ordered Si0.625Ge0.375 (space group Cm, #8) was studied in MACE-MPA-0 (machine-learned potential), where its alloy formation energy referenced to the C2/m phases of silicon and germanium equals 5.48 meV atom⁻¹.

ordered Si0.375Ge0.625 (space group Cm, #8) was studied in MS2 (remark: doubtful: it includes the strain energy of another functional's geometry), where its alloy formation energy referenced to the C2/m phases of silicon and germanium equals 28.61 meV atom⁻¹.